Calculated properties

β-Ga2O3 (C2/m) with substitutional Sc_Ga at a concentration of 1.6×10²¹ cm⁻³ (4.17% of Ga sites), neutral dopant in a periodic supercell, site coordinated by 6 O, undoped r2SCAN lattice parameters, C_s site symmetry, without SOC by HSE06 on r²SCAN geometries (remark: not checked against measurements) → mean position above E_v of the Sc d level in the conduction band 7.39 eV, energy above the valence band edge of the bottom of the conduction-band Sc d level 7.07 eV, top of the Sc d states in the conduction band, measured from the valence band maximum 7.64 eV, occupied fraction of the conduction-band scandium d level 0.0 %, weight on the Sc site of the Sc d level in the CB 65 %